Calculated properties

[ωB97M-V//ωB97X-D3(BJ)] gas-phase dissociation BMe(OtBu) → BMe + OtBu (remark: not checked against measurements): bond dissociation energy (BDE) at 0 K = 4.62 eV
[optB88-vdW//rev-vdW-DF2] an adlayer of atomic C on Ir(111), 1.03 nm² cell: adsorbate formation energy averaged over the layer, 1.0 nm⁻², with chemical potentials set by CH4(g) and H2(g) = 1.46 eV, adsorbate formation energy averaged over the layer, 3.9 nm⁻², with chemical potentials set by CH4(g) and H2(g) = 1.61 eV, adsorbate formation energy averaged over the layer, 5.8 nm⁻², with chemical potentials set by CH4(g) and H2(g) = 1.83 eV, adsorbate formation energy averaged over the layer, 6.8 nm⁻², with chemical potentials set by CH4(g) and H2(g) = 1.93 eV, adsorbate formation energy averaged over the layer, 7.8 nm⁻², with chemical potentials set by CH4(g) and H2(g) = 2.08 eV, adsorbate formation energy averaged over the layer, 9.7 nm⁻², with chemical potentials set by CH4(g) and H2(g) = 2.35 eV
[DFT (r2SCAN)] AlN (P63mc), wurtzite structure: unit cell dimension a = 3.105 Å, lattice parameter c = 4.975 Å
[DFT (r2SCAN)] GaN (space group P63mc) with 1.39% Te occupancy of the N sites (6.1×10²⁰ Te atoms per cm³), periodic doping, neutral charge state, lattice vectors held at pristine r2SCAN values, 3m symmetry at the dopant (remark: not checked against measurements): mean bond distance between the tellurium atom and its first neighbours = 2.433 Å, d_min(Te–NN) = 2.428 Å, max. Te NN distance = 2.450 Å, displacement of the Te atom from its ideal lattice site = 0.07 Å, average bond length of the replaced host atom before doping = 1.948 Å
[DFT (r2SCAN)] a-InGaZnO (In:Ga:Zn = 1:3:6), O atom (of a hydroxyl; neighbours Zn at 1.96 Å (which has 4 O), Zn at 1.96 Å (5 O); H at 0.974 Å; 0.97 Å from the defect) at interstitial H (charge -1; as a hydroxyl; nearest metals Zn at 2.4 Å, Zn at 2.4 Å, Zn at 2.6 Å, Zn at 2.7 Å and In at 2.7 Å) (remark: such values missed their lab check; a learned potential made the glass; it may ionize in a larger cell; metals trap two of the electrons, and in HSE06 such forms are almost never as stable as charge +1): oxygen-17 quadrupolar coupling C_Q = -5.61 MHz, EFG tensor asymmetry = 0.74
[DFT (PBEsol)] MgO (Fm-3m), C on O's site, charge -2: C self-force constant (same in all directions) = 21.6 eV/Å²
[RPBE on rescaled r2SCAN geometries] an extra H atom in amorphous TaN, in one cell, at the most stable site, with nearby atoms Ta 1.90, Ta 1.94, Ta 1.98 Å away, without zero-point energy (remark: not checked against measurements; a learned potential made the glass): solution energy E_sol at the lowest-energy site (per atom, referenced to H2 gas) = -0.11 eV
[hybrid DFT (HSE06)] oxygen vacancy with incorporated fluorine near the interface between amorphous SiO2 and the amorphous InGaZnO4 beneath it, 1.3 angstroms inside the InGaZnO4 (amorphous) from interface 1 (remark: one site in one model): M_tot (spin) for charge state +1 = 0.00 μB, distance from the F atom to its nearest bonded neighbor, Ga, in the +1 charge state = 1.901 Å, IAO charge of the F atom, charge state +1 = -0.52 e
[CCSD(T)//ωB97X-D3(BJ)] gaseous GeH(OMe), name: hydrido(methoxo)germanium (remark: not checked against measurements): IP_vert = 9.39 eV, AIE = 8.82 eV, electron affinity (vertical) = 0.39 eV, AEA = 0.60 eV, anion vertical detachment energy = 0.76 eV
[DFT (PBEsol)] rutile-type TiO2, coherently strained (001) film, biaxial ε∥ = -1%, P42/mnm symmetry (remark: not checked against measurements): strain energy relative to the unstrained cell = 6.9 meV per formula unit, mean in-plane stress σ∥ (tension positive) = -3.7 GPa
[DFT (r2SCAN)] Σ17 (410)[001] symmetric tilt grain boundary in rock-salt TiC (remark: not checked against measurements): grain boundary energy (γgb) = 2.643 J/m^2, V_exc per unit area = 0.47 Å
[transition-state theory on rev-vdW-DF2//r2SCAN+rVV10] bare tungsten(110), bis(cyclopentadienyl)dimethylhafnium adsorbed on a full inhibitor layer of ethanol (bound by EtOH → C2H5O* + ½ H2; 6.7 per nm²), less one molecule per cell,, 1.48 nm² of surface per supercell (remark: not checked against measurements; the reference layer relaxed to a lower form; with estimated vibrations): common logarithm of k_des in s⁻¹ for the molecularly adsorbed species leaving intact at 150 °C = 12.4